When a Ga atom (bonded to 4 O; to 5 O without the defect; 2.21 Å from the defect) at an O vacancy (charge 0; the missing O was bonded to 2 Ga and 1 Zn; nearest metals In at 2.1 Å, Zn at 2.1 Å, Ga at 2.2 Å, Ga at 2.9 Å and In at 3.2 Å) in InGaZnO4 in the amorphous phase is calculated with HSE06 on r2SCAN geometries (remark: such values missed their lab check; a learned potential made the glass; the sign means little, as η is near 1), the quadrupole coupling C_Q of ⁷¹Ga is -9.7 MHz.

When H2O adsorbed on α-cristobalite SiO2(101) with 4.9 F per nm² (coverage 0.61 per nm², intact) is calculated with r2SCAN+rVV10, the deformation energy of the surface is 0.05 eV, the deformation energy of the adsorbate is 0.01 eV, the interaction energy of the deformed adsorbate and surface is -0.41 eV, the nonlocal dispersion term of the adsorption energy is -0.10 eV, the zero-point energy change on adsorption is 0.06 eV and the highest harmonic wavenumber of the adsorbate is 3885 cm-1.